compound; system; method; remark; result
(110) surface of silicon with every outermost atom terminated by a single hydrogen atom; etch step (*Si)(*SiH)2SiH + H(g) → Si-H-Si, with the radical bridging the two atoms whose bond has parted (H• breaking the Si-Si chain bond), in-plane cell area of 1.25 nm²; r2SCAN+rVV10; its k-points omit Γ, so the gap may be too wide; "energy of the highest occupied state of the initial slab, referenced to vacuum -5.31 eV; lowest unoccupied level of the slab relative to the vacuum level before reaction -3.23 eV; slab HOMO energy vs. vacuum after reaction, with any gas-phase product removed -3.96 eV; E_LUMO of the reacted slab (E_vac = 0, any gas product removed) -3.35 eV"
a-SiO2 at a surface coverage of 4.1 OH/nm²; "reaction O-H* + O-Ga(OH)2* → (O)2Ga(OH)* + H2O (condensation; following O-H* + GaMe3 → O-GaMe2* + CH4 and then O-GaMe2* + H2O → O-GaMe(OH)* + CH4 and then O-GaMe(OH)* + H2O → O-Ga(OH)2* + CH4; the grafted Ga is bonded to one O and one OH of the surface), simulation cell of area 1.45 nm²"; r2SCAN+rVV10; one patch of a glass that a learned potential made; "slab HOMO energy vs. vacuum after reaction (any gas-phase product removed) -8.04 eV; post-reaction slab LUMO (vs. vacuum, any volatile product removed) -2.21 eV; change in outward dipole moment per cell from the pre-reaction to the post-reaction surface (any gaseous product removed) -0.25 e Å"